[r²SCAN] Ag1 Mg4 Sc3 (Im-3m) (remark: doubtful: the cell and its end members may not have kept one structure): E_mix (ref. MgSc and MgAg, both Pm-3m) = 62.73 meV per atom